DFT results

At the hybrid DFT (HSE06) level, interstitial H near the SiO2/Si0.5Ge0.5(001) interface, with Si0.5Ge0.5 strained to match Si (0.6 Å from interface 1 in a-SiO2, bonded to 1 Si for q = +1 and to 1 Si for q = -1) (remark: one site in one model; includes a wider rearrangement of the stack; its rebonding leaves an atom further out short of a bond; this method missed its lab check; includes rebonding) shows a trap energy ET − Ev in Si0.5Ge0.5 band-edge reference, vertical transition 0 → +1 of -0.09 eV, a lattice relaxation energy following the vertical 0 → +1 transition of 0.54 eV and a mass-weighted structural difference between the equilibrium geometries in charge states +1 and 0 of 4.2 amu^½ Å.